DFT results

DFT (r2SCAN) run on rhombohedral GaSiPN4 (R-3, no. 148) finished: calculated energy band gap = 4.56 eV